Calculated properties

Formula  Symmetry  Case  Functional  Density of states within about 0.2 eV of the Fermi level [states/eV per atom]  Energy relative to the unstrained cell [meV/atom]  Shear stress [GPa]
BaIr₂BAs  I4mm  under +1.8% shear between [110] and [001]  LDA  0.278  0.949  0.916